Calculated properties

crystal & space group & lab value & theory & a-axis length [angstrom] \\
\hline
half-Heusler LiCdP & F-43m & a = 6.096 Å (MgAgAs type) & r²SCAN & 6.092 \\
ScPd & Pm-3m & a = 3.282 Å (CsCl type) & GGA-PBE & 3.315 \\